Ge diffusion along the Σ5 (210)[001] symmetric tilt grain boundary in fcc Cu by RPBE (remark: the same calculation in r2SCAN missed its lab check) => ΔE_seg (reference: most stable solute site in bulk Cu, negative = segregation favored) -0.35 eV
gas-phase ion-pair formation e⁻ + PhSH → C6H5S⁺ (SMILES [S]c1ccccc1) + H⁻ + e⁻, parent molecule: benzenethiol by B2GP-PLYP-D3(BJ)//ωB97X-D3(BJ) (remark: not checked against measurements; a ground state's spin is unsure) => thermochemical threshold Eth(0 K) 11.16 eV
4-layer stack of InSe in AbbA BccB CaaC BccB stacking, stacking listed bottom to top, anions in uppercase by r2SCAN+rVV10 (remark: not checked against measurements) => share of the CBM partial charge density in layer 1 from the bottom 18 %, share of the CBM partial charge density in layer 2 from the bottom 30 %, share of the CBM partial charge density in layer 3 from the bottom 32 %, share of the CBM partial charge density in layer 4 from the bottom 20 %
the reaction MoCp(CO)* → Mo(CO)* + (Cp)* on Mo(321) by RPBE//rev-vdW-DF2 (remark: the barrier may be far too high, as the path may not begin at the reactant's lowest pose; DFT didn't follow the whole path) => transition-state energy relative to the adsorbed reactant 1.18 eV
the gas-phase reaction ZnMe(OEt) → ZnMe(OH) + C2H4 by CCSD(T)//PBE0-D3(BJ) (remark: not checked against measurements) => one-step activation enthalpy at 298 K 254.0 kJ/mol
indium gallium zinc oxide [P2/m], tungsten–vacancy complex (WIn–VZn), Ga and Zn ordered in rows, charge +2, spin 1/2, on the In site with 6 O at a mean 2.19 Å, about C1 symmetry, nucleus: In with 6 O at 2.13 to 2.29 Å, 3.27 Å from the atom with the most spin by HSE06 (remark: not fully relaxed) => ¹¹⁵In nuclear quadrupole coupling constant 197 MHz, η 0.20, atomic spin population (Voronoi partitioning) -0.001 electrons, Ns↑ − Ns↓ in the atom's PAW sphere -0.001 electrons, site-projected net spin of p character (PAW sphere) -0.001 electrons
gaseous Ca(allyl)2 by PBE0-D3(BJ) => dipole moment 0.81 D, orbital energy of the HOMO -5.41 eV, calculated E_LUMO − E_HOMO 4.42 eV, ZPE 357.4 kJ/mol, standard molar entropy at 298 K 394 J/(mol K), harmonic ν̃ of the most intense IR band 1581 cm⁻¹
AlN (wurtzite), Li content 8.33% and P content 8.33% of cation sites, zero external stress, random alloy modelled by one Al₄₀Li₄P₄N₄₈ SQS by HSE06 => longitudinal acoustic velocity along c (open circuit) 9.79 km/s
β-gallia, nitrogen–vacancy complex (NO–VO), charge +1, on the Ga site with 4 O at 1.84 to 1.87 Å, the O site with 4 Ga at 1.87 to 2.08 Å and the O site with 4 Ga at 1.87 to 2.08 Å by r2SCAN (remark: such values missed their lab check, which had only other elements) => initial-state Ga 2p core-level shift ΔEB with respect to the perfect crystal for the atom at 2.2 Å from the defect centre 0.71 eV, initial-state Ga 2p core-level shift ΔEB with respect to the perfect crystal for the atom at 2.5 Å from the defect centre 0.36 eV, initial-state Ga 2p core-level shift ΔEB with respect to the perfect crystal for the atom at 2.6 Å from the defect centre 0.36 eV, initial-state Ga 2p core-level shift ΔEB with respect to the perfect crystal for the atom at 3.1 Å from the defect centre 0.68 eV, initial-state Ga 2p core-level shift ΔEB with respect to the perfect crystal for the atom at 3.5 Å from the defect centre -0.05 eV, initial-state Ga 2p core-level shift ΔEB with respect to the perfect crystal for the atom at 4.7 Å from the defect centre 0.00 eV
NH₂ on NH/Rh(111) at a precoverage of 4.0 NH/nm², surface cell area 1.01 nm² by RPBE//rev-vdW-DF2 (remark: the same calculation in rev-vdW-DF2 missed its lab check on clean surfaces) => E_f (vs. NH₃(g), H₂(g)) 0.37 eV, change in E_ads with respect to the pristine surface (positive = less strongly bound) 0.29 eV
gas-phase silylation Mo(CH2CHCH2)Cp(CO)2 + Si2H6 → Mo(SiH3)Cp(CO)2 + SiH3CH2CHCH2 by transition-state theory with Eckart tunneling on r2SCAN-D4//ωB97X-D3(BJ) (remark: not checked against measurements) => log10 of the high-pressure-limit rate constant (cm³ molecule⁻¹ s⁻¹) at 100 °C -41.9, log10 of the high-pressure-limit rate constant (cm³ molecule⁻¹ s⁻¹) at 200 °C -36.3, log10 of the high-pressure-limit rate constant (cm³ molecule⁻¹ s⁻¹) at 300 °C -32.6, log10 of the high-pressure-limit rate constant (cm³ molecule⁻¹ s⁻¹) at 400 °C -30.0
fcc Cu(111) / 4 atomic planes of Mo2N (fcc metal with ordered N in half of its octahedral holes)(001) / fcc Cu(111) junction, stacking sequence from the bottom, 10:3:10 surface-cell match, coherency strain at most 2%, relative azimuthal rotation of close-packed rows between neighbours 14° then 14°, twin relationship between the leads by r2SCAN (remark: an idealized interface) => net Bader charge of the lower Cu normalized to interface area -1.0 e/nm², Q_Bader/A of the Mo₂N 2.0 e/nm², net Bader charge per unit area of the upper Cu -1.0 e/nm²
the gas-phase dissociative electron attachment e⁻ + TeH(OSiMe3) → TeH⁻ + OSiMe3 by r2SCAN-D4//ωB97X-D3(BJ) (remark: not checked against measurements) => thermochemical threshold Eth(0 K) 0.46 eV
zinc-blende cadmium(II) sulfide [F-43m], interstitial nitrogen atom (Nᵢ) by HSE06 (remark: a lower state may be missing; this method missed its lab check) => q_max (stable charge states) 1 e, lowest stable charge state q 0.00 e
cyclo[CCHCH(O)CHCHCH]_ad → CHCCHCHCHCHO_ad on the (0001) surface of Ru by rev-vdW-DF2 => breaking C–C bond length in the transition state 2.14 angstrom, magnitude of the TS imaginary frequency with the slab atoms held fixed 454 cm⁻¹, transition-state net Bader charge of the adsorbate -0.93 e, ZPE difference between transition state and initial state -0.10 eV
the Rh vacancy on Rh/Si-terminated B20 RhSi(100), ideal cut, lowest-energy termination by PBEsol + transition-state theory with r2SCAN vibrations (remark: the same calculation in r2SCAN missed its lab check on pure metals' adatoms) => log₁₀[D/(cm² s⁻¹)] of the defect itself at 300 °C in the faster of two perpendicular surface directions -21.4, log₁₀ of the surface diffusion parameter δD_s (cm³/s) for mass transport on a stoichiometric crystal at 100 °C, along the higher-diffusivity of two orthogonal in-plane axes -54.4, log₁₀ of the surface diffusion parameter δD_s (cm³/s) for mass transport on a stoichiometric crystal at 300 °C, along the higher-diffusivity of two orthogonal in-plane axes -38.3, log₁₀ of the surface diffusion parameter δD_s (cm³/s) for mass transport on a stoichiometric crystal at 400 °C, along the higher-diffusivity of two orthogonal in-plane axes -33.8